Crystal, Space group, System, Method, Remark, Result
the reaction Cu(acac)2* + H* → Cu(acac)* + Hacac* on Al-terminated θ-CuAl2(001), -, "Hacac: acetylacetone (enol), acac: acetylacetonate", harmonic transition-state theory on rev-vdW-DF2, this method missed its lab check on barriers; the surface itself rearranges, "log10 of the forward rate constant in s⁻¹ (200 °C, per site at unit coverages) -10.0; log10 of the forward rate constant in s⁻¹ (300 °C, per site at unit coverages) -5.8; log10 of the forward rate constant in s⁻¹ (400 °C, per site at unit coverages) -2.9"
amorphous In-Ga-O with In:Ga = 1:2, -, "O atom (bonded to 1 In and 2 Ga at 1.80 to 2.15 Å), melt-quench model no. 6, without defects", HSE06 on r²SCAN geometries, such values missed their lab check; a learned potential made the glass, quadrupole coupling C_Q of ¹⁷O 5.67 MHz
t-ZrO2 (space group P42/nmc) with 6.25% of the anion sites occupied by S, -, fully relaxed Zr32O60S4 supercell, r²SCAN, "the same calculation in r2SCAN+rVV10 missed its lab check; the tetragonal cell is distorted, and is tetragonal only on average", energy relative to the polar Pca21 phase 31.6 meV per formula unit
In2O3 glass, -, one H2 molecule, rev-vdW-DF2 on r²SCAN+rVV10 geometries, "not checked against measurements; a learned potential made the glass; for the intact gas, which may also react with the glass", "solution energy at the lowest site (from the free gas, negative if bound, median over 5 cells) 0.47 eV"
monoclinic ZrO2, P21/c, "Cu on Zr's site, net spin 1 μB at charge -2 and 0 μB at charge -3", HISS, such values missed their lab check, "relaxation energy (charge -2, from the geometry of charge -3) 1.19 eV; Huang Rhys factor (charge -2, from the geometry of charge -3) 26; effective phonon energy (charge -2, along the -2/-3 configuration coordinate) 41 meV; relaxation energy (charge -3, from the geometry of charge -2) 1.21 eV; Huang Rhys factor (charge -3, from the geometry of charge -2) 29; effective phonon energy (charge -3, along the -2/-3 configuration coordinate) 36 meV"
alpha-Al2O3, R-3c, "C on Al's site next to Zn on Al's site, in its lowest form at each charge", DD-r²SCAN, not checked against measurements, transition level above valence band (0/-1) 6.10 eV; pressure coefficient of the transition level's height above the valence band (0/-1) -8 meV/GPa; pressure coefficient of the transition level's depth below the conduction band (0/-1) 58 meV/GPa
Pca2_1 Hf0.5Zr0.5O2(001) ferroelectric capacitor with RuAl(110) top and bottom electrodes in short circuit, -, "8 cation planes thick, ordered alloy, CsCl-type RuAl strained to fit the film, abrupt single-domain model, polarization counted from cubic fluorite, with 1/2 H added for each outermost cation at its top interface, polarized away from the top interface, planes counted from the interface that the polarization points away from", r²SCAN+rVV10, not checked against measurements, density of states at the Fermi level in cation plane 1 0.042 per eV per cation; density of states at the Fermi level in cation plane 2 0.0022 per eV per cation; density of states at the Fermi level in cation plane 3 0.00016 per eV per cation; density of states at the Fermi level in cation plane 4 1.5e-05 per eV per cation; density of states at the Fermi level in cation plane 5 4.7e-05 per eV per cation; density of states at the Fermi level in cation plane 6 0.00053 per eV per cation
amorphous In-Ga-O with In:Ga = 1:1, -, "O atom (bonded to 3 Ga; 3.35 Å from the defect) at an O vacancy (charge +2; the missing O was bonded to 4 In; nearest metals In at 2.1 Å, In at 2.2 Å, In at 2.2 Å, In at 2.2 Å and Ga at 3.4 Å)", LAK on r²SCAN geometries, such values missed their lab check; a learned potential made the glass, quadrupole coupling C_Q of ¹⁷O 5.06 MHz
single Zr atom adsorbed on monolayer 1T-HfS2, -, -, r²SCAN+rVV10, may depend on the cell and k-mesh, distance to the nearest S atom (at the easiest hop's saddle) 2.39 Å; height above the clean surface's outermost atom (at the easiest hop's saddle) 1.01 Å; Bader charge (at the easiest hop's saddle) 1.41 e; magnitude of its Hirshfeld spin moment (at the easiest hop's saddle) 0.34 μB
a shorted capacitor of tetragonal (P42/nmc) HfO2 (100) between N-ended TiN(111) electrodes, -, "8 cation planes thick, clamped to the polar phase's lattice, pseudocubic indices, fourfold axis in the plane along the polar phase's long axis, rock-salt TiN strained to fit the film, abrupt single-domain model", r²SCAN+rVV10, not checked against measurements, lower principal strain of the electrode to fit the film (positive if tensile) 0.7 %; higher principal strain of the electrode to fit the film (positive if tensile) 1.0 %
iridium monosilicide, "Pnma, no. 62", "diffusion of interstitial P, stable configuration: substitutional P on the Si sublattice plus the ejected Si atom", RPBE on rescaled r²SCAN geometries, "not checked against measurements; the lowest interstitial has a host atom off its site, which may take a high barrier to reach; in the undisturbed crystal it would dissolve less, bind to vacancies more strongly and perhaps move faster; one hop wasn't confirmed by a DFT saddle, so a barrier may be higher", migration barrier for diffusion in three dimensions (without zero-point energy) 1.50 eV; migration barrier for diffusion in three dimensions (with zero-point energy from r2SCAN) 1.49 eV
SrZrO3 perovskite (1 Sr_Zr + 1 O vacancy per 8 f.u.), -, "most favorable arrangement found, cell and ions relaxed, space group P1, pseudo-cubic axes with a ≤ b ≤ c, monodomain fixed-strain response at 0 K", LDA, "the same calculation in r2SCAN+rVV10 missed its lab check; the cell is polar, so this may be a frozen ferroelectric's response", mean static permittivity 30.5; static permittivity along a 29.1; static permittivity along b 32.5; static permittivity along c 30.0
gaseous Cr(CO)6, -, name: hexacarbonylchromium, binary-encounter-Bethe (BEB) theory on G0W0 levels//ωB97X-D3(BJ), not checked against measurements, peak total electron-impact ionization cross section 21.8 Å²; electron energy at the peak of the ionization cross section 95 eV
decomposition of surface-bound MoO2Cl2 to surface-bound MoO2Cl and Cl on Mo(110) with 14.3 coadsorbed Al atoms per nm², -, slab cell with a surface area of 1.12 nm², harmonic transition-state theory on optB88-vdW//rev-vdW-DF2, "the same calculation in rev-vdW-DF2 missed its lab check on clean surfaces' barriers; may be too fast, as any rise to the separated fragments isn't counted", log10 of the reaction probability per collision from the gas (300 °C) 0.0
anatase titanium dioxide, -, "vanadium on the Ti site, total magnetic moment 0 μB for q = +1 and 1 μB for q = 0", DD-r²SCAN + one-dimensional multiphonon theory with HSE06 coupling, "the carrier changes its orbital on the way; from an extrapolated curve; such values missed their lab check badly, and real capture can be far faster", direct multiphonon capture cross-section at 300 K (electron capture at charge +1) 2.9e-15 cm²
amorphous InGaZnO4 surface with an OH density of 6.9 nm⁻², -, "reaction O-HfCl3* + H2O → O-HfCl2(OH)* + HCl (co-reactant's ligand exchange; following O-H* + HfCl4 → O-HfCl3* + HCl; the grafted Hf is bonded to one O and one OH of the surface), in-plane supercell area 1.16 nm²", ωB97M-V//r²SCAN+rVV10, r2SCAN+rVV10 missed its lab check on barriers; a higher saddle may lie on the way; one patch of a glass that a learned potential made; other bonds change too; the reference surface relaxed to a lower form; the saddle may be that of another motion, "activation barrier (from the adsorbed state) 1.30 eV; transition-state energy (relative to the separated reactants) -0.07 eV; overall barrier (largest rise from any state to a later one, desorption included) 1.54 eV"
amorphous In-Ga-Zn oxide (In:Ga:Zn = 3:2:1), -, "O atom (neighbours Ga at 1.81 Å (which has 4 O), Zn at 2.00 Å (4 O), In at 2.08 Å (5 O); 2.46 Å from the defect) at an O vacancy (charge +2; the missing O was bonded to 1 In, 1 Ga and 1 Zn; nearest metals In at 2.2 Å, Ga at 2.5 Å, Zn at 2.7 Å, Zn at 2.7 Å and In at 3.5 Å), 1 eV broadening, energy scale calibrated to ZnO's measured peak", r²SCAN with half a core hole, such values missed their lab check; a learned potential made the glass, onset of the O K-edge absorption (where the cross-section reaches 0.25 Mb) 531.46 eV; centroid of the O K-edge absorption (over 528 to 548 eV) 538.80 eV; peak energy of the O K-edge absorption (1st of 3 peaks) 534.6 eV; peak energy of the O K-edge absorption (2nd of 3 peaks) 536.5 eV; peak energy of the O K-edge absorption (3rd of 3 peaks) 538.2 eV
amorphous Al2O3 between W(110) electrodes with 6.2 more O per nm², -, O atom (bonded to 1 Si at 1.61 Å and 2 Al at 1.83 to 1.97 Å; bonded to the added Si; 3.8 Å into the amorphous Al2O3 from the electrode's outer plane) at Si on Al's site (3.1 Å into the amorphous Al2O3 from the electrode's outer plane) in a stack, LAK ΔSCF on r²SCAN geometries, "atoms' shifts narrowly missed their lab check; one small model of the interface; the stack has a lower, rebuilt form; includes a wider rearrangement of the stack; the oxide's binding energies are probably too high", "core-level O 1s binding energy (from the Fermi level, calibrated to one measured line) 532.95 eV"
zero-bias MIM junction of FE ZrO2(001) (Pca2_1) with Mo(110) on both sides, -, "8 cation planes thick, bcc Mo strained to fit the film, abrupt single-domain model, polarization counted from cubic fluorite, with 1 O added for each outermost cation at its top interface, polarized toward the top interface, planes counted from the interface that the polarization points away from", r²SCAN+rVV10, not checked against measurements, out-of-plane polar cation-anion offset in cation plane 8 0.27 Å
amorphous In-Ga-Zn-O (In:Ga:Zn = 1:1:4), -, "Zn atom (bonded to 4 O at 1.92 to 2.03 Å), melt-quench model no. 6, without defects", r²SCAN, such values missed their lab check; a learned potential made the glass, quadrupole coupling C_Q of ⁶⁷Zn 18.2 MHz; field-gradient asymmetry η 0.05
beta-Si3N4, P63/m, "Al on Si's site next to Ti on Si's site, charge 0, spin 1/2, about C1 symmetry, nucleus: N with 3 Si at 1.74 to 1.76 Å, 2.8 Å from the atom with the most spin", PBEsol on HSE06 geometries, -, isotropic ¹⁴N hyperfine coupling a 4.59 MHz; axial ¹⁴N hyperfine coupling b (A∥ = a + 2b) 5.45 MHz; quadrupole coupling eQVzz/h of ¹⁴N -1.31 MHz; net spin on the atom (in its Voronoi cell) 0.105 electrons
cyclo[CH(SiH3)CHCHCHCH]* → cyclo[CH(SiH2)CHCHCHCH]* + H* on the Si-terminated ZrSi2(021) surface (axes c < a < b), -, -, harmonic transition-state theory on r²SCAN+rVV10//rev-vdW-DF2, "the same calculation in rev-vdW-DF2 missed its lab check on barriers; the barrier may be too low, as DFT didn't follow the whole path", "log10 of the forward rate constant in s⁻¹ (200 °C) 6.1; log10 of the forward rate constant in s⁻¹ (300 °C) 7.1; log10 of the forward rate constant in s⁻¹ (400 °C) 7.8; log10 of the backward rate constant in s⁻¹ (300 °C, per site at unit coverages) -0.1; log10 of the reaction probability per collision from the gas (300 °C) 0.0"
Sc_Hf defect near the interface between amorphous HfO2 and the amorphous SiO2 beneath it, -, "at a depth of 0.0 Å in amorphous HfO2 from interface 2, 7-fold coordinated by O", TASK, one site in one model; involves a charge at which the stack's own anions bond to each other; the same calculation in HSE06 missed its lab check, effective correlation energy U (charge 0) -0.03 eV
O-terminated TiN(111) (a full O layer at the next N sites) with H on 1/3 of the O atoms, -, "band of the symmetric Ti-O stretch of O bonded to three Ti (the lower in wavenumber of 2 such; 7 modes per cell), 0.9 nm² per periodic cell", GGA-PBEsol, not checked against measurements; an idealized termination, "infrared intensity (per cell, field normal to the surface) 0.0 km/mol"